{"formula": "diamond cubic Si", "sg": "Fd-3m", "case": "interstitial Ta, charge 0, spin 1/2, about C3v symmetry, nucleus: Ta with 10 Si at 2.45 to 2.81 Å, part of the defect and with the most spin", "xc": "DD-PBE0 on HSE06 geometries", "remark": "transition-metal guests' couplings missed their lab check; sensitive to the k-mesh; much of the isotropic part may be the PAW potential's error; the PAW potential made test molecules' isotropic parts too large; rough, as it's sensitive to the k-mesh; the orbital term is left out, and may be large; the isotropic part lacks core polarization", "A_iso(¹⁸¹Ta) [MHz]": -75.8}
{"formula": "cubic Al", "sg": "Fm-3m", "case": "copper replacing aluminum at the 60-degree (1/2)⟨110⟩ dislocation, Burgers vector 1/2⟨110⟩, line along ⟨110⟩, glide plane (111), one defect per 8.5 Å of line", "xc": "GGA-PBEsol", "nearest-neighbor distance of Cu at the dislocation core [Å]": 2.62, "q_Löwdin(Cu) at the dislocation core [e]": 0.82, "core-centre distance of the minimum-energy site [Å]": 2.9, "excess Voronoi volume of the lowest-energy site, evaluated in the undecorated dislocation core [%]": -2.3}
{"formula": "TiAlN2", "sg": "I41/amd", "case": "interstitial O, most stable site, O takes a site of N and pushes that atom out, O next to 2 Al and 3 Ti and 1 N, host N displaced off the lattice sites, O taken from O2 gas", "xc": "PBEsol on rescaled r²SCAN geometries", "remark": "not checked against measurements", "E_sol (no ZPE) [eV]": 0.54, "energy of solution corrected for zero-point vibrations using r2SCAN frequencies [eV]": 0.58}
{"formula": "non-crystalline InGaZnO4", "case": "reaction Ga-O + HF → Ga-F + H-O of one molecule with one Ga-O bond, at one 1.9 Å bond picked as typical, with the attacked Ga bonded to 5 O, and the leaving O to 1 Ga and 3 In at angles of 95°, 97° and 134° to the bond", "xc": "r²SCAN+rVV10", "remark": "this method missed its lab check on reaction energies; a learned potential made the glass; other bonds change too; the search is unsure in glasses with a metal; the molecule falls apart with no barrier; the attacked bond doesn't fully break", "ΔE_rxn (vs. free molecule + empty glass, negative = favourable) [eV]": -0.16}
{"formula": "orthorhombic LuIrGe", "sg": "Pnma", "case": "r2SCAN structure, axes b < a < c", "xc": "GGA-PBEsol", "ballistic conductance per unit area across the (111) plane [×10¹⁵ S/m²]": 0.250}
{"formula": "SiHF2* → SiHF* + F* on the Si-terminated NbSi2(10-12) surface", "xc": "harmonic transition-state theory on RPBE//rev-vdW-DF2", "decadic logarithm of the forward rate coefficient in s⁻¹ at 200 °C": 7.8, "decadic logarithm of the forward rate coefficient in s⁻¹ at 300 °C": 8.6, "decadic logarithm of the forward rate coefficient in s⁻¹ at 400 °C": 9.1}
{"formula": "non-crystalline Zn2SiO4", "case": "reaction Si-O + HF → Si-F + H-O of one molecule with one Si-O bond, at one 1.65 Å bond picked as typical, with the attacked Si bonded to 4 O, and the leaving O to 1 Si and 2 Zn at angles of 117° and 134° to the bond, in the product", "xc": "r²SCAN+rVV10", "remark": "a learned potential made the glass; other bonds change too", "Si(attacked)–O(leaving) distance [Å]": 3.29, "Si–F distance (attacked atom to the molecule's F) [Å]": 1.65, "r(F_mol···H_transferred) [Å]": 1.98, "O···H distance (leaving atom to transferred atom) [Å]": 0.97}
{"formula": "interstitial N2 molecule in amorphous In-Ga-Zn oxide (In:Ga:Zn = 2:3:1)", "case": "charge 0, as an N2 molecule, with N bonded to In at 2.53 Å, and N bonded to no metal", "xc": "r2SCAN meta-GGA", "remark": "a learned potential made the glass", "length of the N-N bond [Å]": 1.094, "ω_max of the defect (harmonic, host fixed) [1/cm]": 2376, "average Bader effective charge of the N in question [e]": -0.05}
{"formula": "hexagonal Ti5Si3", "sg": "P6_3/mcm", "case": "oxygen displaced off-center from the titanium lattice site, the 4d Ti site", "xc": "LAK + defect scattering theory", "remark": "not checked against measurements; only the initial slope, as a whole at.% may add far less", "direction-averaged residual resistivity per atomic percent in the dilute limit [μΩ cm per at.%]": 122}
{"formula": "B(OEt)3 adsorbed on α-cristobalite SiO2(101) with 4.9 single silanols per nm²", "case": "coverage 0.61 per nm², intact", "xc": "r²SCAN+rVV10", "remark": "this method missed its lab check", "adsorption energy E_ads (negative = exothermic) [eV]": -1.05}
{"formula": "the reaction MoO2(NH3)* → MoO2* + NH3* on Mo/N-terminated β-Mo2N(001)", "xc": "r²SCAN+rVV10//rev-vdW-DF2", "remark": "this method puts whole depositions too far uphill; the program warned about an electronic state", "surface reaction energy ΔE, each adsorbate in its own cell [eV]": -0.09}
{"formula": "beta-Si3N4", "sg": "P63/m", "case": "Hg on Si's site, net spin 1 μB at charge -1 and 0 μB at charge -2", "xc": "DD-r²SCAN", "remark": "from an extrapolated curve; such barriers missed their lab check, and real ones can be far lower", "classical hole capture barrier at charge -2 from the configuration coordinate diagram [eV]": 1.25}
{"formula": "aqueous cleavage of the Si-H bond of Si(OSiH3)3-H (a cluster model of silicon's native oxide) by water", "case": "3 further explicit waters, in pure water, associative path", "xc": "PBE0-D3(BJ)/SMD//B3LYP-D4", "remark": "this method missed its lab check", "G_rel of the reactant complex (RC) at 25 °C, with the infinitely separated reactants set to zero [kJ/mol]": 27.7, "G_rel of the 1st TS (Si–O formation with 2-fold H transfer, 25 °C, separated reactants as reference) [kJ/mol]": 85.4, "G(adduct intermediate) − G(separated reactants) at 25 °C [kJ/mol]": 76.7, "Gibbs energy change from the separated reactants to transition state 2 (Si–H bond scission accompanied by hydrogen transfer) at 25 °C [kJ/mol]": 102.8, "free energy of the product complex with respect to the isolated reactants at 25 °C [kJ/mol]": -60.6}
{"formula": "cubic Pt", "sg": "Fm-3m", "case": "Pt-site V at the (111) ISF", "xc": "r2SCAN meta-GGA", "remark": "not checked against measurements", "E_seg at the site nearest the fault plane, negative for binding [eV]": 0.013, "segregation energy at the lowest-energy site near the fault (negative = bound) [eV]": -0.037}
{"formula": "monoclinic HfO2(010) between TiN(001) electrodes with 7.5 more O per nm²", "case": "O atom (bonded to 2 Ti at 1.93 to 2.14 Å and 2 Hf at 2.13 to 2.46 Å; 4.6 Å from the defect's centre; 1.9 Å into the monoclinic HfO2(010) from the electrode's outer plane) at an O vacancy (2.1 Å into the monoclinic HfO2(010) from the electrode's outer plane) in a stack", "xc": "PBEsol ΔSCF on r²SCAN geometries", "remark": "atoms' shifts narrowly missed their lab check; one small model of the interface; includes a wider rearrangement of the stack; the oxide's binding energies are probably too high", "XPS binding energy of O 1s with respect to the Fermi level, calibrated to a single experimental line [eV]": 530.43}
{"formula": "bare W(110)", "case": "(cyclopentadienyl)tris(dimethylamido)hafnium adsorbed on a full inhibitor layer of HCOOH (bound by HCOOH → CHO2* + ½ H2; 7.4 per nm²), less one molecule per cell,, 1.48 nm² cell, gas at 10 Pa", "xc": "transition-state theory on rev-vdW-DF2//r²SCAN+rVV10", "remark": "not checked against measurements; with estimated vibrations", "log10 of the equilibrium fractional coverage by the intact molecule at 250 °C, ignoring reactions": -7.9}
{"formula": "GaN (wurtzite), Y content 4.17% of cation sites", "case": "stress-free, one quasi-random Ga46Y2N48 cell, single domain", "xc": "DFT-LDA", "remark": "the same calculation in r2SCAN+rVV10 missed its lab check", "33 component of the piezoelectric strain tensor d [pm/V]": 3.6, "31 component of the piezoelectric strain tensor d [pm/V]": -1.8, "15 component of the piezoelectric strain tensor d [pm/V]": -3.8, "d33,f with in-plane substrate clamping, along c [pm/V]": 2.54}
{"formula": "the reaction (Cp)* → cyclo[CCHCHCHCH]* + H* on Si-terminated NiSi2(111)", "xc": "r²SCAN+rVV10//rev-vdW-DF2", "remark": "not checked against measurements", "surface reaction energy ΔE, each adsorbate in its own cell [eV]": -0.07}
{"formula": "capture of a free electron by vapor-phase RuH2(PF3)4 with dissociation to RuH2(PF3)3⁻ + PF3", "xc": "PBE0-D3(BJ)//ωB97X-D3(BJ)", "remark": "not checked against measurements", "thermochemical threshold Eth(0 K) [eV]": -0.31}
{"formula": "the gas-phase ion-pair formation e⁻ + SnBrI → SnI⁺ + Br⁻ + e⁻", "xc": "r²SCAN-D4//ωB97X-D3(BJ)", "remark": "not checked against measurements", "thermochemical threshold Eth(0 K) [eV]": 7.08}
{"formula": "surface-bound CH3NCH2 on silicon-terminated tetragonal MoSi2(112)", "xc": "RPBE//rev-vdW-DF2", "remark": "the same calculation in rev-vdW-DF2 missed its lab check", "E_ads (negative if bound) [eV]": -0.84, "formation energy taking CH4(g), NH3(g) and H2(g) as reference states [eV]": 2.48}
{"formula": "BN", "sg": "F-43m", "case": "H on N's site, charge -2, H relaxed off the site, like an interstitial beside a vacancy, no free-carrier scattering, 1e20 defects/cm³", "xc": "HSE06 (partly with r²SCAN force constants) + T-matrix and Boltzmann transport", "remark": "the same calculation in r2SCAN missed its lab check on dopants that give free carriers; the defect's scattering is probably a little low; from a small supercell, whose images affect the defect strongly", "lattice thermal conductivity at room temperature with a boundary scattering length of 20 nm [W/mK]": 54.4, "lattice thermal conductivity at room temperature with a boundary scattering length of 100 nm [W/mK]": 125, "lattice thermal conductivity at room temperature with a boundary scattering length of 1000 nm [W/mK]": 227}
{"formula": "the gas-phase reaction Ti(CH3CH(CH3)O)4 → Ti(CH3CH(CH3)O)3(CH3CHO) + CH3", "xc": "rev-vdW-DF2//PBE0-D3(BJ)", "remark": "not checked against measurements", "enthalpy of reaction at 298 K [kJ/mol]": 328.0}
{"formula": "electron-impact fragmentation of BH2(AsH3) gas into a rearranged BH(AsH3)⁺ cation and the atomic anion H⁻", "xc": "CCSD(T)//ωB97X-D3(BJ)", "remark": "not checked against measurements; the neutral has a lower form", "thermochemical threshold Eth(0 K) [eV]": 9.87}
{"formula": "an extra Mo atom in organosilicate glass (SiCOH) with one methyl group to three Si", "case": "charge 0, mean over cells' lowest sites", "xc": "r2SCAN meta-GGA", "remark": "the glass is a bond-switching model", "Bader charge of Mo [e]": 0.99, "M_tot [Bohr magnetons]": 4}
{"formula": "gaseous SO2(OH)", "case": "name: hydroxodioxosulfur", "xc": "B2GP-PLYP-D3(BJ)//ωB97X-D3(BJ)", "remark": "not checked against measurements", "vertical ionization energy [eV]": 10.79, "ionization energy (adiabatic) [eV]": 9.54, "vertical electron affinity [eV]": 2.30, "EA_ad [eV]": 3.21, "vertical detachment energy (VDE) of the anion [eV]": 3.90}
{"formula": "the gas-phase dissociative ionization e⁻ + HfCl2(OH)2 → HfCl(OH)2⁺ + Cl + 2 e⁻", "xc": "CCSD(T)//ωB97X-D3(BJ)", "remark": "not checked against measurements", "thermochemical threshold Eth(0 K) [eV]": 12.21}
{"formula": "a-GaZnO (Ga:Zn = 1:1)", "case": "O atom (bonded to 2 Ga and 1 Zn; 2.84 Å from the defect) at an O vacancy (charge 0; the missing O was bonded to 3 Ga; nearest metals Ga at 1.5 Å, Ga at 1.7 Å, Ga at 2.7 Å, Zn at 3.1 Å and Zn at 3.2 Å)", "xc": "r2SCAN meta-GGA", "remark": "such values missed their lab check; a learned potential made the glass", "¹⁷O quadrupole coupling C_Q (eQV_zz/h) [MHz]": 5.73, "EFG asymmetry parameter η": 0.23}
{"formula": "fluorosilicate glass (SiOF) with 7 atomic percent fluorine (model composition Si36F8O68)", "case": "reaction Si-O + H2O → Si-OH + H-O of one molecule with one Si-O bond, lowest found in a search over such bonds", "xc": "r²SCAN+rVV10", "remark": "this method missed its lab check on reaction energies; the glass is a bond-switching model", "ΔE_rxn (vs. free molecule + empty glass, negative = favourable) [eV]": -0.46}
{"formula": "Pca2₁ HfO2 with 12.5% Sc on cation sites, compensated by vacancies on 3.12% of O sites", "case": "(111) film at +2% biaxial strain, one quasi-random Hf28Sc4O62 cell", "xc": "r²SCAN+rVV10", "average volume per cation [Å3]": 33.77, "average anion off-centring along the polar direction, relative to the fluorite sites [Å]": 0.250, "average in-plane normal stress, (σ1 + σ2)/2, tension positive [GPa]": 5.7}
{"formula": "hydrolysis of Si(OSiH3)2F–OSiH3 (a cluster mimicking SiO2) at the Si–O bond promoted by H2SO4(aq)", "case": "3 further explicit waters, etchant at 1 mol/L, its parts already together, associative path", "xc": "LC-ωPBE-D3(BJ)/SMD//B3LYP-D4", "remark": "this method missed its lab check", "G_rel of the reactant complex (RC) at 25 °C, with the infinitely separated reactants set to zero [kJ/mol]": 30.6, "G(TS1) − G(separated reactants) for Si–O formation at 25 °C [kJ/mol]": 65.7, "ΔG for forming the first intermediate, an adduct, from the separate reactants at 25 °C [kJ/mol]": 58.3, "Gibbs energy ΔG at 25 °C of transition state 2 (2 hydrogen transfers) referenced to infinitely separated reactants [kJ/mol]": 68.7, "G(INT2, adduct) − G(separated reactants) at 25 °C [kJ/mol]": 62.8, "Gibbs free energy of TS3 (Si-O bond cleavage) relative to the separated reactants at 25 °C [kJ/mol]": 68.8}
{"formula": "α-Al2O3", "sg": "R-3c", "case": "C on Al's site next to a vacancy of O, charge 0, spin 1/2, about C1 symmetry", "xc": "HSE06 hybrid DFT", "remark": "this charge is never the stable one", "integrated spin density summed over all Al sites [electrons]": 0.06, "integrated spin density summed over all C sites [electrons]": 0.76, "integrated spin density summed over all O sites [electrons]": 0.18}